Calculated properties

OFR2 gives Zr$_3$NbC$_2$N$_2$ (P-6m2, No. 187) a density of states within about 0.2 eV of the Fermi level of 0.374 states/eV per atom.
r2SCAN meta-GGA predicts that Sr$_6$RhGa$_2$(10-10) surface (P-62m, No. 189) (15.3 Å thick film) has a density of states within about 0.2 eV of the Fermi level of 0.766 states/eV per atom.
GGA-PBEsol gives LaCo$_2$(11-20) surface (P6/mmm, No. 191) (3.9 Å thick film) a density of states within about 0.2 eV of the Fermi level of 1.622 states/eV per atom, a spin polarisation near the Fermi level of -64.46 % and a largest spin moment on one atom of 1.300 μB.
DFT-LDA gives the (001) surface of TiPd2 (I4/mmm) (4.3 Å film) a density of states within about 0.2 eV of the Fermi level of 1.036 states/eV per atom.
GGA-PBEsol gives ordered ScAs$_{0.5}$Sb$_{0.5}$(110) surface (P4/mmm, No. 123) (16.9 Å thick film) a density of states within about 0.2 eV of the Fermi level of 0.122 states/eV per atom.
HSE06 hybrid DFT predicts that Zr$_2$RuPd(110) surface (P4/mmm, No. 123) (9.1 Å thick film) has a density of states within about 0.2 eV of the Fermi level of 0.615 states/eV per atom.
r2SCAN+rVV10 predicts that TiIr$_2$In(110) surface (P4/mmm, No. 123) (4.2 Å thick film) has a density of states within about 0.2 eV of the Fermi level of 0.763 states/eV per atom.
r2SCAN+SOC predicts that the (11-20) surface of LaPtPdIn (P-6m2) (4.6 Å film) has a density of states within about 0.2 eV of the Fermi level of 0.454 states/eV per atom.